At the r²SCAN+rVV10 level, polar orthorhombic (Pca21) ZrO2 with Gd on 18.8% of the cation sites and compensating vacancies on 4.69% of the O sites (stress-free, one quasi-random Zr26Gd6O61 cell) (remark: not checked against measurements; the polar phase is strongly distorted; a more distorted form of the stress-free polar phase is lower) shows a polycrystalline bulk modulus in the Hill approximation of 193 GPa and a Hill shear modulus, GH of 79 GPa.